First-principles data

Cu3TiTe4 in P-43m, wavelength: 633, thickness: 10 by GGA-PBEsol -> b* component in CIE L*a*b* color space 6, CIE 1976 a,b chroma 7, planar-surface αs 63 %, luminous transmittance in daylight (10 nm film) 31 %, width of the hyperbolic energy window 0.00 eV, reflectance difference between polarizations at 633 nm 0 points
NbCrGe in P-62m, wavelength: 633, thickness: 10 by GGA-PBEsol -> b* component in CIE L*a*b* color space 4, CIE 1976 a,b chroma 6, planar-surface αs 40 %, luminous transmittance in daylight (10 nm film) 11 %, width of the hyperbolic energy window 0.00 eV, reflectance difference between polarizations at 633 nm 0 points
Sc7In3 in Cmmm, wavelength: 633, thickness: 10 by r2SCAN+rVV10 -> b* component in CIE L*a*b* color space 9, CIE 1976 a,b chroma 10, planar-surface αs 45 %, luminous transmittance in daylight (10 nm film) 36 %, width of the hyperbolic energy window 0.00 eV, reflectance difference between polarizations at 633 nm 12 points
Mn4FeGe in C2/m, wavelength: 633, thickness: 10 by r²SCAN -> b* component in CIE L*a*b* color space 4, CIE 1976 a,b chroma 4, planar-surface αs 43 %, luminous transmittance in daylight (10 nm film) 22 %, width of the hyperbolic energy window 0.00 eV, reflectance difference between polarizations at 633 nm 5 points
SmCuAl in P-62m, wavelength: 555, thickness: 10 by GGA-PBEsol -> b* component in CIE L*a*b* color space 3, CIE 1976 a,b chroma 3, planar-surface αs 41 %, luminous transmittance in daylight (10 nm film) 20.9 %, width of the hyperbolic energy window 0.00 eV, reflectance difference between polarizations at 555 nm 8 points